LAK on r²SCAN geometries gives heavily tellurium-doped 3C-SiC (F-43m) with 0.926% silicon-site substitution (4.5×10²⁰ cm⁻³) (without spin-orbit coupling, periodic arrangement of neutral dopant atoms, undoped bulk r2SCAN cell dimensions) (remark: not checked against measurements) a relative band velocity at E_F (doped/undoped, with the dopant-array band-folding correction) of 0.96, an unfolded spectral weight at the Fermi level of 82 %, a proportion of the band's wavefunction weight on Te sites at E = E_F of 11 % and a wavefunction weight of the undoped band on the replaced atom at k_F of 0.7 %.
TASK on r²SCAN geometries predicts that crystalline germanium (Fd-3m) with 6.8×10²⁰ cm⁻³ of silicon impurities occupying 1.56% of the lattice sites (neutral dopants arranged periodically, fixed undoped r2SCAN cell, without spin-orbit interaction, E_c evaluated at L) (remark: not checked against measurements) has a v_doped/v_undoped (conduction band velocity, supercell folding corrected, at the filling level for one electron per dopant) of 0.99, a conduction-band unfolding weight at the nominal Fermi energy for one electron per impurity of 99 %, a Si-projected weight of the conduction band at the E_F expected for one electron per dopant of 1.1 % and a contribution of the replaced host atom to the conduction band before doping, at the Fermi level for one electron per dopant of 1.6 %.
LAK on r²SCAN geometries gives heavily P-doped Si3Ge (P-4m2, doping level 1.5×10²¹ cm⁻³, 4.17% of Si replaced) (ordered alloy, periodic array of neutral dopants, site beside 4 Si, at the undoped r2SCAN lattice, site symmetry -42m, no spin-orbit coupling) (remark: not checked against measurements; another form is close in energy, and other methods may prefer it) a relative band velocity at E_F (doped/undoped, with the dopant-array band-folding correction) of 0.96, an unfolded spectral weight at the Fermi level of 95 %, a proportion of the band's wavefunction weight on P sites at E = E_F of 5.6 % and a wavefunction weight of the undoped band on the replaced atom at k_F of 2.2 %.
TASK on r²SCAN geometries predicts that heavily tin-doped GaN (P63mc, 2.78% of the gallium replaced, 1.2×10²¹ dopant atoms/cm³) (without spin-orbit coupling, periodic arrangement of neutral dopant atoms, undoped bulk r2SCAN cell dimensions) (remark: not checked against measurements) has a relative band velocity at E_F (doped/undoped, with the dopant-array band-folding correction) of 0.90, an unfolded spectral weight at the Fermi level of 72 %, a proportion of the band's wavefunction weight on Sn sites at E = E_F of 10 % and a wavefunction weight of the undoped band on the replaced atom at k_F of 1.0 %.